Crystal	Symmetry	Theory	Result
TiTa3P6O24	P1	r2SCAN+U	electron density of states mass 8.0 m_e; effective density of conduction states at 300 K 5.7e+20 per cm³; distance to the next conduction band of its spin 0.01 eV; distance to the conduction bottom of the other spin 0.01 eV; hole density of states mass 15 m_e; effective density of valence states at 300 K 1.5e+21 per cm³
ScFeAg2O4	P-3m1	r2SCAN+U	electron density of states mass 9.0 m_e; effective density of conduction states at 300 K 6.8e+20 per cm³; distance to the next conduction band of its spin 0.00 eV; hole mass 2.6 m_e; hole density of states mass 5.5 m_e; effective density of valence states at 300 K 3.3e+20 per cm³
TlRb4F5	I4	DFT-r2SCAN	electron density of states mass 1.8 m_e; effective density of conduction states at 300 K 6.2e+19 per cm³; distance to the next conduction band 0.70 eV; hole mass 2.0 m_e; hole density of states mass 5.9 m_e; effective density of valence states at 300 K 3.6e+20 per cm³
CaCrO5As	P212121	r2SCAN+U	electron density of states mass 2.7 m_e; effective density of conduction states at 300 K 1.1e+20 per cm³; distance to the next conduction band of its spin 0.20 eV; hole density of states mass 22 m_e; effective density of valence states at 300 K 2.6e+21 per cm³; distance to the next valence band of its spin 0.00 eV
Lu2PbS4	Pnma	DFT-r2SCAN	electron density of states mass 1.3 m_e; effective density of conduction states at 300 K 3.7e+19 per cm³; distance to the next conduction band 0.00 eV; hole mass 1.2 m_e; hole density of states mass 2.5 m_e; effective density of valence states at 300 K 9.8e+19 per cm³
C18H16N6	P21/c	r2SCAN+rVV10	electron density of states mass 8.2 m_e; effective density of conduction states at 300 K 5.9e+20 per cm³; distance to the next conduction band 0.00 eV; hole mass 21 m_e; hole density of states mass 15 m_e; effective density of valence states at 300 K 1.4e+21 per cm³
TiPb2CsCl8	P-1	r2SCAN+U+rVV10	electron density of states mass 4.3 m_e; effective density of conduction states at 300 K 2.2e+20 per cm³; distance to the next conduction band of its spin 0.03 eV; distance to the conduction bottom of the other spin 0.54 eV; hole mass 7.5 m_e; hole density of states mass 3.8 m_e
Ba6N3Br2Cl	P-3m1	r2SCAN+rVV10	electron density of states mass 1.4 m_e; effective density of conduction states at 300 K 4e+19 per cm³; distance to the next conduction band 0.05 eV; hole mass 2.2 m_e; hole density of states mass 5.0 m_e; effective density of valence states at 300 K 2.8e+20 per cm³
SnAu2BaS4	C2221	r2SCAN+rVV10	electron density of states mass 0.39 m_e; effective density of conduction states at 300 K 6.1e+18 per cm³; distance to the next conduction band 0.64 eV; hole mass 0.52 m_e; hole density of states mass 0.54 m_e; effective density of valence states at 300 K 1e+19 per cm³
C12H12Ag2N8Zn	P-421c	r2SCAN+rVV10	electron density of states mass 8.6 m_e; effective density of conduction states at 300 K 6.3e+20 per cm³; distance to the next conduction band 0.00 eV; hole mass 1.4 m_e; hole density of states mass 4.8 m_e; effective density of valence states at 300 K 2.7e+20 per cm³
C5H13NO	P21/c	r2SCAN+rVV10	electron density of states mass 3.3 m_e; effective density of conduction states at 300 K 1.5e+20 per cm³; distance to the next conduction band 0.02 eV; hole mass 9.9 m_e; hole density of states mass 8.0 m_e; effective density of valence states at 300 K 5.7e+20 per cm³
FeBiPb2O6	C2/m	r2SCAN+U	electron density of states mass 0.68 m_e; effective density of conduction states at 300 K 1.4e+19 per cm³; distance to the next conduction band of its spin 1.27 eV; hole mass 2.1 m_e; hole density of states mass 3.7 m_e; effective density of valence states at 300 K 1.8e+20 per cm³
CuCaCsF6	Imma	DFT-r2SCAN	electron density of states mass 10 m_e; effective density of conduction states at 300 K 8.1e+20 per cm³; distance to the next conduction band of its spin 0.43 eV; hole mass 13 m_e; hole density of states mass 14 m_e; effective density of valence states at 300 K 1.3e+21 per cm³
C10H6CrO5	P-1	r2SCAN+rVV10	electron density of states mass 13 m_e; effective density of conduction states at 300 K 1.2e+21 per cm³; distance to the next conduction band 0.09 eV; hole density of states mass 27 m_e; effective density of valence states at 300 K 3.5e+21 per cm³; distance to the next valence band 0.00 eV
V2PaFeO6	P1	r2SCAN+U	electron density of states mass 17 m_e; effective density of conduction states at 300 K 1.7e+21 per cm³; distance to the next conduction band of its spin 0.35 eV; hole mass 18 m_e; hole density of states mass 20 m_e; effective density of valence states at 300 K 2.2e+21 per cm³
C8H2O4Br4	C2/m	r2SCAN+rVV10	electron density of states mass 8.1 m_e; effective density of conduction states at 300 K 5.8e+20 per cm³; distance to the next conduction band 0.00 eV; hole mass 3.9 m_e; hole density of states mass 4.0 m_e; effective density of valence states at 300 K 2e+20 per cm³
MgP2	P21/c	DFT-r2SCAN	electron density of states mass 0.46 m_e; effective density of conduction states at 300 K 7.9e+18 per cm³; distance to the next conduction band 0.28 eV; hole mass 0.87 m_e; hole density of states mass 4.4 m_e; effective density of valence states at 300 K 2.3e+20 per cm³
Na3TcBr7	Cm	r2SCAN+rVV10	electron density of states mass 6.6 m_e; effective density of conduction states at 300 K 4.3e+20 per cm³; distance to the next conduction band of its spin 0.00 eV; hole mass 24 m_e; hole density of states mass 11 m_e; effective density of valence states at 300 K 9.2e+20 per cm³
Cs2SbCl4F2	P-1	r2SCAN+rVV10	electron density of states mass 9.4 m_e; effective density of conduction states at 300 K 7.3e+20 per cm³; distance to the next conduction band of its spin 3.26 eV; hole mass 5.9 m_e; hole density of states mass 9.8 m_e; effective density of valence states at 300 K 7.7e+20 per cm³
Ce2LiRbS4	Cmcm	r2SCAN+rVV10	electron density of states mass 1.1 m_e; effective density of conduction states at 300 K 3e+19 per cm³; distance to the next conduction band of its spin 0.00 eV; hole density of states mass 29 m_e; effective density of valence states at 300 K 3.9e+21 per cm³; distance to the next valence band of its spin 0.00 eV
C11H15NO	P-1	r2SCAN+rVV10	electron density of states mass 2.9 m_e; effective density of conduction states at 300 K 1.3e+20 per cm³; distance to the next conduction band 0.05 eV; hole mass 9.7 m_e; hole density of states mass 8.9 m_e; effective density of valence states at 300 K 6.7e+20 per cm³
RuAgF6	P-31c	DFT-r2SCAN	electron density of states mass 18 m_e; effective density of conduction states at 300 K 2e+21 per cm³; distance to the next conduction band of its spin 0.00 eV; hole mass 16 m_e; hole density of states mass 17 m_e; effective density of valence states at 300 K 1.7e+21 per cm³
EuYbH2Br2	P4mm	DFT-r2SCAN	electron density of states mass 0.29 m_e; effective density of conduction states at 300 K 4e+18 per cm³; distance to the next conduction band of its spin 0.42 eV; distance to the conduction bottom of the other spin 0.08 eV; distance to the next valence band of its spin 0.00 eV; distance to the valence top of the other spin 0.02 eV
UKRb2Br6	C2/m	r2SCAN+U	electron density of states mass 0.38 m_e; effective density of conduction states at 300 K 5.9e+18 per cm³; distance to the next conduction band of its spin 0.13 eV; distance to the conduction bottom of the other spin 0.08 eV; hole density of states mass 13 m_e; effective density of valence states at 300 K 1.1e+21 per cm³
BiKGeTe3	P3m1	r2SCAN+rVV10	electron density of states mass 0.68 m_e; effective density of conduction states at 300 K 1.4e+19 per cm³; distance to the next conduction band 0.19 eV; hole mass 1.1 m_e; hole density of states mass 5.8 m_e; effective density of valence states at 300 K 3.5e+20 per cm³
C9H11ClN6O2	P21	r2SCAN+rVV10	electron density of states mass 7.1 m_e; effective density of conduction states at 300 K 4.8e+20 per cm³; distance to the next conduction band 0.16 eV; hole mass 15 m_e; hole density of states mass 11 m_e; effective density of valence states at 300 K 9e+20 per cm³
DySm3Li4Te8	R-3m	r2SCAN+rVV10	electron density of states mass 0.78 m_e; effective density of conduction states at 300 K 1.7e+19 per cm³; distance to the next conduction band 0.01 eV; hole mass 0.54 m_e; hole density of states mass 1.2 m_e; effective density of valence states at 300 K 3.3e+19 per cm³
Fe2O4B	Pmc21	r2SCAN+U	electron density of states mass 9.8 m_e; effective density of conduction states at 300 K 7.7e+20 per cm³; distance to the next conduction band of its spin 0.43 eV; hole mass 19 m_e; hole density of states mass 21 m_e; effective density of valence states at 300 K 2.4e+21 per cm³
CrAl2S4	P-1	DFT-r2SCAN	electron density of states mass 2.0 m_e; effective density of conduction states at 300 K 7.3e+19 per cm³; distance to the next conduction band of its spin 0.83 eV; hole mass 1.1 m_e; hole density of states mass 1.9 m_e; effective density of valence states at 300 K 6.5e+19 per cm³
C18H6Ca3O12	R-3	r2SCAN+rVV10	electron density of states mass 16 m_e; effective density of conduction states at 300 K 1.6e+21 per cm³; distance to the next conduction band 0.00 eV; hole mass 48 m_e; hole density of states mass 27 m_e; effective density of valence states at 300 K 3.5e+21 per cm³
AcHF4	Cmcm	DFT-r2SCAN	electron density of states mass 0.58 m_e; effective density of conduction states at 300 K 1.1e+19 per cm³; distance to the next conduction band 1.37 eV; hole mass 6.1 m_e; hole density of states mass 9.4 m_e; effective density of valence states at 300 K 7.2e+20 per cm³
Mn2GaO4	P4122	r2SCAN+U	electron density of states mass 4.1 m_e; effective density of conduction states at 300 K 2.1e+20 per cm³; distance to the next conduction band of its spin 0.00 eV; hole mass 17 m_e; hole density of states mass 20 m_e; effective density of valence states at 300 K 2.2e+21 per cm³